First-principles data

crystal & space group & system & method & remark & result \\
\hline
Ta3Ni2Si & Fd-3m & neutral Ta vacancy, 24-atom cell & GGA-PBEsol & - & DOS near EF (about ±0.4 eV) 0.873 states/eV per atom \\
BiInAsSb & R3m, #160 & neutral As_{Bi}, calculated in a cell of 28 atoms & GGA-PBEsol & - & DOS near EF (about ±0.4 eV) 0.544 states/eV per atom \\
ordered W0.375Mo0.625N & P-6m2, #187 & P_{N} (site 4 of 4), 12.5% P doping & AM05 & - & DOS near EF (about ±0.4 eV) 0.431 states/eV per atom \\
Si2GeC & P-4m2, #115 & - & GFN1-xTB (tight binding) & - & DOS near EF (about ±0.4 eV) 0.109 states/eV per atom \\
Hf2V2GeSi & P4mm, #99 & Mo_{V}, substituted fraction x = 1/8 & optB86b-vdW & - & DOS near EF (about ±0.4 eV) 0.439 states/eV per atom \\
ordered Zr0.5Ti0.5N & R-3m, #166 & neutral Vac_{Ti}, calculated in a cell of 32 atoms & DFT-LDA & - & DOS near EF (about ±0.4 eV) 0.299 states/eV per atom \\
GeSSe & P3m1 & P substituting for S (site 1 of 2), 12.5% P & PBE+D3(BJ) & - & DOS near EF (about ±0.4 eV) 0.290 states/eV per atom \\
TaWS4 & P-6m2, #187 & P_{S} (next to 3 Ta), biaxial ε∥ = +1% on (0001), 25% P & DFT-LDA & doubtful: the average over energy may be far from the value at the Fermi level itself, and can even change the other way & DOS near EF (about ±0.4 eV) 0.405 states/eV per atom \\
Zr5C2N3 & R-3m & - & RPBE & - & DOS near EF (about ±0.4 eV) 0.261 states/eV per atom \\
La3TiAl2O9 & P-3m1, #164 & - & GGA-PBE & doubtful & DOS near EF (about ±0.4 eV) 0.276 states/eV per atom; DOS spin polarization near EF 61.87 % \\
W2TiMoO8 & Cm, #8 & - & rev-vdW-DF2 & - & DOS near EF (about ±0.4 eV) 0.297 states/eV per atom \\
Pt3S2Se4 & P-3m1, #164 & neutral Vac_{Se} (site 1 of 2), calculated in a cell of 36 atoms & optB88-vdW & doubtful: the average over energy may be far from the value at the Fermi level itself, and can even change the other way & DOS near EF (about ±0.4 eV) 0.238 states/eV per atom \\
Ti3NbN4 & Cmmm, #65 & C_{N} (next to 1 Nb and 5 Ti), 6.25% C doping & vdW-DF-cx & - & DOS near EF (about ±0.4 eV) 0.419 states/eV per atom \\
HfVTe4 & P2/m & Bi substituting for V, 1 in 4 & rev-vdW-DF2 & - & DOS near EF (about ±0.4 eV) 0.554 states/eV per atom; DOS spin polarization near EF 48.60 %; total spin magnetic moment of the cell 3.218 μ_B; largest local spin magnetic moment μ_spin 1.420 μ_B \\
TaNbN & P31m, #157 & Sb_{Ta}, 16.7% Sb doping & r²SCAN & - & DOS near EF (about ±0.4 eV) 0.364 states/eV per atom \\
AlB2-type yttrium disilicide & - & Ge_{Si}, 25% Ge doping & AM05 & - & DOS near EF (about ±0.4 eV) 0.504 states/eV per atom \\